| Formula | System | Functional | Remark | Result |
|---|---|---|---|---|
| HfSiO4 (amorphous) | reaction Hf-O + H2 → Hf-H + H-O of one molecule with one Hf-O bond, at one 2.07 Å bond picked as typical, with the attacked Hf bonded to 6 O, and the leaving O to 1 Si and 2 Hf at angles of 100° and 141° to the bond, with the molecule beside it, before it reacts | r²SCAN+rVV10 | a learned potential made the glass | Hf–O distance (attacked atom to leaving atom) 2.07 Å; d(Hf–H) between the attacked atom and the attacking atom from the molecule 3.08 Å; distance between the attacking H of the molecule and the transferred H 0.74 Å; O(leaving)–H(transferred) distance 3.24 Å |
| Hf2Si2O5N2 (amorphous) | reaction Hf-O + H2O → Hf-OH + H-O of one molecule with one Hf-O bond, at one 1.89 Å bond picked as typical, with the attacked Hf bonded to 3 O and 2 N, and the leaving O to 1 Si and 1 Hf at an angle of 157° to the bond, in the product | r²SCAN+rVV10 | a learned potential made the glass; the attacked bond doesn't fully break | Hf–O distance (attacked atom to leaving atom) 2.04 Å; Hf–O_mol distance at the attacked Hf 1.99 Å; distance between the O of the molecule and the transferred H 3.41 Å; O(leaving)–H(transferred) distance 1.02 Å |
| HfO2 (amorphous) | reaction Hf-O + HBr → Hf-Br + H-O of one molecule with one Hf-O bond, product state for one 1.92 Å Hf–O bond chosen for a low-energy transition state, attacked Hf bonded to 7 O, leaving O bonded to 2 Hf with a bond angle of 113° | r²SCAN+rVV10 | a learned potential made the glass; other bonds change too; the molecule falls apart with no barrier; the attacked bond doesn't fully break | Hf–O distance (attacked atom to leaving atom) 2.07 Å; Hf–Br_mol distance at the attacked Hf 2.88 Å; distance between the Br of the molecule and the transferred H 2.02 Å; O(leaving)–H(transferred) distance 0.98 Å |